compound & theory & remark & work of separation into two free surfaces [J/m^2] \\
\hline
(30-31)[1-210] symmetric tilt grain boundary in AlB2-type TiB2 & DFT-r2SCAN & not checked against measurements & 5.79 \\
Σ49 (9-14)[11-2] symmetric tilt grain boundary in fcc Cu & DFT-PBEsol & not checked against measurements & 2.96 \\
boundary of a (0001) twin in WC (structure type WC) & DFT-PBEsol & not checked against measurements & 9.66 \\
the Σ19 (331)[1-10] symmetric tilt grain boundary in CsCl-type NiAl & DFT-PBEsol & not checked against measurements; a lower structure may exist & 2.88 \\
[1$\bar{1}$0](552) symmetrical tilt boundary in β-tin & DFT-r2SCAN & not checked against measurements; r2SCAN puts another bulk phase lower; the work of separation may be too high; may depend on the cell's size; the boundary is a wide layer & 0.82 \\
the Σ19 (532)[-111] symmetric tilt grain boundary in rock-salt TiN & DFT-r2SCAN & not checked against measurements & 2.78 \\
Σ35 (513)[11-2] symmetric tilt grain boundary in fcc Al & DFT-r2SCAN & not checked against measurements & 1.68 \\
the Σ15 (5-12)[11-2] symmetric tilt grain boundary in fcc Ag & DFT-PBEsol & not checked against measurements & 1.79 \\